polar orthorhombic (Pca21) ZrO2 with Sr on 3.12% of the cation sites and compensating vacancies on 1.56% of the O sites ((111) film at -2% biaxial strain, one quasi-random Zr31SrO63 cell, single domain, axis 1 the long one and 3 along the polarization as counted from fluorite) was studied in GGA-PBEsol (remark: not checked against measurements), where its piezoelectric charge constant d33,f of a clamped film, perpendicular to the film plane equals -4.75 pm/V. Within r²SCAN+rVV10, B-substituted wurtzite AlN (8.33% cation-site substitution) ((0001) film, biaxial strain ε = -3%, one Al₄₄B₄N₄₈ quasirandom cell, no domain walls) (remark: this method missed its lab check) is found to have a piezoelectric charge constant d33,f of a clamped film, perpendicular to the film plane of 1.48 pm/V. Within r²SCAN+rVV10, the polar Pca2₁ phase of HfO₂ with 6.25 cat.% Sr and compensating vacancies on 3.12% of O sites (ε_biax = -2%, (001) film, one Hf₃₀Sr₂O₆₂ SQS, monodomain, axes: 1 long, 3 along P (P = 0 in fluorite)) (remark: not checked against measurements) is found to have a piezoelectric charge constant d33,f of a clamped film, perpendicular to the film plane of -2.53 pm/V. La,Ge-codoped polar orthorhombic (Pca2_1) ZrO₂ with La on 6.25% and Ge on 3.12% of the cation sites and compensating vacancies on 1.56% of the O sites (unstressed, one Zr₂₉La₂GeO₆₃ special quasi-random structure, single-domain, long axis labelled 1, positive 3 along the polarization relative to the fluorite parent phase) was studied in r2SCAN meta-GGA (remark: not checked against measurements), where its effective d33,f of a film clamped by its substrate, along c equals -2.73 pm/V.